Simulation summary

monoclinic SrSnSe$_{2}$ (Cm, no. 8)
functional: LAK
formation energy from the elements: -1.3 eV atom⁻¹